First-principles data

According to r2SCAN+rVV10//rev-vdW-DF2, the reaction between adsorbed H2O and one oxygen adatom forming 2 surface-bound OH species on the (110) face of molybdenum (remark: the same calculation in rev-vdW-DF2 missed its lab check; a lower minimum lies just before the saddle) has an ETS − EIS, with the reactants adsorbed separately as the initial state of 0.20 eV.
At the RPBE//rev-vdW-DF2 level, IrCl₃* + SiH₃* → IrCl₂* + SiH₃Cl* on the Si-terminated IrSi(011) surface (b < a < c) (remark: a bond is so stretched that an adsorbate may be little more than its pieces; the path may rise further; the path may not begin at the reactant's pose; only an estimate, as no saddle converged; the top lies below the separated reactants or products) shows an ETS − EIS, with the reactants adsorbed separately as the initial state of 0.13 eV.
According to rev-vdW-DF2, the reaction SiCH3* + H* → CH4* + Si* on Ru/Si-terminated CsCl-type RuSi(110) (remark: this method missed its lab check) has an ETS − EIS, with the reactants adsorbed separately as the initial state of 2.47 eV.
According to RPBE//rev-vdW-DF2, the elementary step hfac* + NH3* → H(hfac)* + NH2* over Rh(111) (Hhfac: hexafluoroacetylacetone (enol), hfac: hexafluoroacetylacetonate) (remark: a lower minimum lies just before the saddle) has an ETS − EIS, with the reactants adsorbed separately as the initial state of 0.89 eV.
At the RPBE//rev-vdW-DF2 level, the RuHCl3 + H → RuCl3 + H2 reaction with all species adsorbed on Ru(0001) (remark: only an estimate, as no saddle converged; further bonds break past the saddle) shows an ETS − EIS, with the reactants adsorbed separately as the initial state of 1.06 eV.
At the rev-vdW-DF2 level, the elementary step Me-amd_ads + H2O_ads → HMe-amd_ads + OH_ads on the (111) facet of Ir (HMe-amd: N,N'-dimethylacetamidine, Me-amd: N,N'-dimethylacetamidinate) (remark: this method missed its lab check; the top lies below the separated reactants or products) shows an ETS − EIS, with the reactants adsorbed separately as the initial state of 0.35 eV.
At the rev-vdW-DF2 level, the CHNC(CH3)NC + O → CNC(CH3)NC + OH reaction with all species adsorbed on Co(0001) (remark: this method missed its lab check) shows an ETS − EIS, with the reactants adsorbed separately as the initial state of 1.07 eV.
At the rev-vdW-DF2 level, the reaction between adsorbed Al(N(CH3)2)3 and adsorbed Ta(CH3)3Cl2 yielding Al(N(CH3)2)3Cl and Ta(CH3)3Cl adsorbates on aluminum-terminated Al3Ta(110) (remark: this method missed its lab check; an adsorbed state has a lower form, perhaps behind a barrier) shows an ETS − EIS, with the reactants adsorbed separately as the initial state of 0.41 eV.
According to rev-vdW-DF2, Nb(CH3)* + H* → Nb* + CH4* on NbSi2 (10-12), Si-terminated surface (remark: this method missed its lab check; the surface itself rearranges; the saddle is only one stage's, and another may be higher; DFT didn't follow the whole path) has an ETS − EIS, with the reactants adsorbed separately as the initial state of 0.83 eV.
At the optB88-vdW//rev-vdW-DF2 level, the reaction WH2Cp2* + H* → WHCp2* + H2* on W(110) (remark: the same calculation in rev-vdW-DF2 missed its lab check; the barrier may be far too high, as the path may not begin at the reactant's lowest pose) shows an ETS − EIS, with the reactants adsorbed separately as the initial state of 5.40 eV.
According to RPBE//rev-vdW-DF2, the surface reaction Si2H6* + I* → SiH3SiH2* + HI* on the Si-terminated (112) surface of tetragonal MoSi2 has an ETS − EIS, with the reactants adsorbed separately as the initial state of 1.35 eV.
According to RPBE//rev-vdW-DF2, the CCHCHO + O → CCHCO + OH reaction with all species adsorbed on Cu(111) has an ETS − EIS, with the reactants adsorbed separately as the initial state of 1.05 eV.
At the r2SCAN+rVV10//rev-vdW-DF2 level, the Al(CH3)3* + RhCl3* → Al(CH3)3Cl* + RhCl2* step on the (110) surface of RhAl with mixed Al/Rh termination (remark: the same calculation in rev-vdW-DF2 missed its lab check; close to its periodic image, so may depend on the cell's size; further bonds break past the saddle) shows an ETS − EIS, with the reactants adsorbed separately as the initial state of 0.21 eV.
According to rev-vdW-DF2, the elementary step Si3H8(ads) + F(ads) → SiH3SiH2SiH2(ads) + HF(ads) on the Si-terminated (10-12) surface of TaSi2 (remark: this method missed its lab check; a lower path, on which other bonds change too, may exist; only an estimate, as no saddle converged) has an ETS − EIS, with the reactants adsorbed separately as the initial state of 1.85 eV.
According to optB88-vdW//rev-vdW-DF2, the reaction between adsorbed CpTiCl3 and adsorbed Al(CH3)2 to form adsorbed CpTiCl2 and Al(CH3)2Cl on γ-TiAl(110) with Al termination (remark: the same calculation in rev-vdW-DF2 missed its lab check; only an estimate, as no saddle converged; the top lies below the separated reactants or products) has an ETS − EIS, with the reactants adsorbed separately as the initial state of -0.01 eV.
According to RPBE//rev-vdW-DF2, Ta(CH3O)(NH)* + H* → Ta(NH)* + CH3OH* on the N-terminated ε-TaN(10-11) surface (remark: only an estimate, as no saddle converged) has an ETS − EIS, with the reactants adsorbed separately as the initial state of 2.85 eV.